At the DFT-r2SCAN level, the Cu5Ag4(001) surface in I4/mmm shows a work function φ of 4.19 eV.
According to DFT-r2SCAN, the Y2Zn15Ga2(10-11) surface in R-3m has a work function φ of 4.11 eV.
According to DFT-r2SCAN, the tau-Nb2Co21B6(111) surface has a work function φ of 4.48 eV.
At the DFT-PBEsol level, the Cu2HfGa(11-20) surface in P6_3/mmc shows a work function φ of 4.71 eV.
According to DFT-r2SCAN, the LaCu4Al(131) surface in Cmmm has a work function φ of 3.49 eV.
At the DFT-r2SCAN level, the Zr6ON(10-10) surface in P-31c shows a work function φ of 3.01 eV.
At the DFT-r2SCAN level, the Ca3Cu4Zn4(110) surface in Immm shows a work function φ of 3.05 eV.
At the DFT-r2SCAN level, the cubic Laves phase ZrZn2(100) surface shows a work function φ of 3.64 eV.
At the DFT-PBEsol level, the Zr2Ge(103) surface in I4/mcm shows a work function φ of 3.67 eV.
According to DFT-r2SCAN, the Pr2Pt4Al3(041) surface in Cmce has a work function φ of 3.63 eV.
At the DFT-r2SCAN level, the HfCo2Si2(001) surface in I4/mmm (no spin) shows a work function φ of 3.70 eV.
At the r2SCAN+rVV10 level, the (001) surface of Ba2Pd2Sn in Immm shows a work function φ of 1.88 eV.